Computed values

Formula	Symmetry	System	Method	Result
TaVO4	I41md	-	r2SCAN+U	net moment 0.33 μB/atom
ScTiV2	Fm-3m	-	GGA-PBEsol	energy of formation 0.23 eV/atom
ordered CdSbO2I0.5Br0.5(102) surface	Pm	-	r2SCAN+rVV10	surface energy 0.34 J/m2
Mn4GaS5	I4/m	double counting: fixed, bands: r2scan, kelvin: 600	r2SCAN+DMFT at 600 K with a fixed double counting	resistivity's change with a tenth of the assumed scattering rate 30 %; paramagnet's power factor at 600 K by DMFT 0.0 μW/(cm K²); paramagnet's electronic thermal conductivity at 600 K by DMFT 3.5 W/(m K)